Simulation summary

## NbP₂ in No. 12
PBEsol results
bulk modulus: 167 GPa

## NbRhGe in No. 189
r²SCAN+rVV10 results
free path beyond which half of the heat is carried at 300 K by the Boltzmann equation in r2SCAN: 29.8 nm
share of the heat-carrying phonons' scattering that is by four-phonon collisions at 300 K by the Boltzmann equation in r2SCAN: 4.3 %

## Co₃Be₄B₂ in No. 189
r²SCAN results
bulk modulus: 232 GPa

## Ca₂Ru₂O₇ in No. 46
derived from displacements and Berry phases for the dielectric response (r²SCAN) results
mean frequency of the polar vibrations: 159 cm⁻¹

## TiWN₂ in No. 123
r²SCAN results
shear modulus: 129 GPa
Young's modulus: 343 GPa

## BiMnPtO₅ in No. 55, temperature: 300, mass of: Pt, mass: 47.9
Boltzmann equation in r²SCAN, with Pt's mass set to 47.9 results
remark: without scattering by spins
lattice thermal conductivity along b at 300 K by the Boltzmann equation in r2SCAN, with one element's mass changed: 3.86 W/(m K)
lattice thermal conductivity along c at 300 K by the Boltzmann equation in r2SCAN, with one element's mass changed: 4.50 W/(m K)

## Sr₂Bi₂ZnTi₃O₁₂ in No. 5, (1 0 1) facet
r²SCAN results
surface energy: 1.0 J/m²

## Y₄CuSb₄ in No. 62, non-spin-polarized
r²SCAN results
energy of formation: -1.2 eV per atom